Calculated properties

Compound & Case & Method & Remark & Activation barrier (from the adsorbed state) [eV] & Transition-state energy (relative to the separated reactants) [eV] & Reverse barrier (from the adsorbed products) [eV] & Overall barrier (largest rise from any state to a later one, desorption included) [eV] \\
\hline
α-cristobalite SiO$_2$(101) with single silanols (one OH per surface Si) at 4.9 per nm² & reaction O-WCl4* + BEt3 → O-WEtCl3* + BEt2Cl (ligand swap with a co-reactant; following O-H* + WCl5 → O-WCl4* + HCl; the grafted W is bonded to one O and one OH of the surface), in-plane supercell area 1.63 nm² & HSE06-D3(BJ)//r2SCAN+rVV10 & not checked against measurements; the reference surface relaxed to a lower form & 1.04 & 0.38 & 0.71 & 1.04 \\